First-principles data

baddeleyite-type hafnia, Zr at the Hf position adjacent to C at the O position, charge -1, spin 1/2, on the O site with 4 Hf at a mean 2.20 Å, about C1 symmetry, nucleus: O with 4 Hf at 2.13 to 2.28 Å, 2.66 Å from the atom with the most spin by PBEsol on HSE06 geometries (remark: this charge is never the stable one) → isotropic ¹⁷O hyperfine coupling a -6.33 MHz, axial ¹⁷O hyperfine coupling b (A∥ = a + 2b) -5.11 MHz, quadrupole coupling eQVzz/h of ¹⁷O -0.82 MHz, net spin on the atom (in its Voronoi cell) 0.031 electrons
alpha-aluminum oxide (space group #167), Y at the Al position adjacent to Y at the Al position, charge +2, spin 1, about C1 symmetry, nucleus: O with 2 Al at 1.86 to 1.95 Å and 2 Y at 2.13 to 2.25 Å, 6.0 Å from the atom with the most spin by HSE06 hybrid DFT → isotropic ¹⁷O hyperfine coupling a -28.3 MHz, axial ¹⁷O hyperfine coupling b (A∥ = a + 2b) -23.8 MHz, quadrupole coupling eQVzz/h of ¹⁷O -4.65 MHz, field-gradient asymmetry η 0.82, net spin on the atom (in its Voronoi cell) 0.284 electrons, net s spin on the atom (in its PAW sphere) 0.009 electrons
α-quartz germania (space group #152), Mg at the Ge position, charge +1, spin 3/2, about C2 symmetry, nucleus: O with 2 Ge at 1.73 to 1.75 Å, 2.68 Å from the atom with the most spin, mean of 2 alike by PBEsol on HSE06 geometries (remark: a lower, rearranged state exists; the ground state is unsure) → isotropic ¹⁷O hyperfine coupling a -0.68 MHz, axial ¹⁷O hyperfine coupling b (A∥ = a + 2b) -5.74 MHz, quadrupole coupling eQVzz/h of ¹⁷O -6.30 MHz, net spin on the atom (in its Voronoi cell) 0.104 electrons
MgO (magnesia) (space group #225), O vacancy adjacent to Ti at the Mg position, charge 0, spin 1, about C4v symmetry, nucleus: O with 6 Mg at 2.09 to 2.12 Å, 3.59 Å from the atom with the most spin, mean of 4 alike by r²SCAN on HSE06 geometries (remark: in a test radical the isotropic part was over 25% off the all-electron value) → isotropic ¹⁷O hyperfine coupling a -3.75 MHz, axial ¹⁷O hyperfine coupling b (A∥ = a + 2b) -0.85 MHz